Computed values

alpha-Al2O3 (space group R-3c), Cr on Al's site, charge +2, spin 1/2, about C1 symmetry, nucleus: Cr with 6 O at 1.68 to 1.98 Å, part of the defect and with the most spin / r2SCAN on HSE06 geometries (remark: not checked against measurements) / ⁵³Cr quadrupole coupling constant: -26.7 MHz
diamond cubic Si (space group Fd-3m), gallium at a substitutional site next to a chromium interstitial defect (Ga_Si–Cr_i), charge 0, spin 5/2, about C3v symmetry, nucleus: Cr with 9 Si at 2.50 to 2.76 Å and 1 Ga at 2.51 Å, part of the defect and with the most spin / PBEsol on HSE06 geometries (remark: not checked against measurements) / ⁵³Cr quadrupole coupling constant: 2.20 MHz
MgO (space group Fm-3m), Cr on Mg's site, charge +2, spin 1, about C2h symmetry, nucleus: Cr with 6 O at 1.92 to 1.99 Å, part of the defect and with the most spin / r2SCAN on HSE06 geometries (remark: not checked against measurements) / ⁵³Cr quadrupole coupling constant: 29.7 MHz
rutile GeO2 (space group P42/mnm), chromium replacing germanium (Cr_Ge), charge 0, spin 1, about D2h symmetry, nucleus: Cr with 6 O at 1.89 to 1.90 Å, part of the defect and with the most spin / PBEsol on HSE06 geometries (remark: not checked against measurements) / ⁵³Cr quadrupole coupling constant: 35.3 MHz